First-principles data

| Compound | Symmetry | Functional | G_Hill [GPa] | Young's modulus E in the Hill approximation [GPa] | C11 [GPa] | C12 [GPa] | C13 [GPa] | C33 [GPa] |
|---|---|---|---|---|---|---|---|---|
| Au4In3Sn2Sb | P3m1 | SevenNet-l3i5 (machine-learned potential) | 6.09 | 17.71 | 70.58 | 59.09 | 59.16 | 82.35 |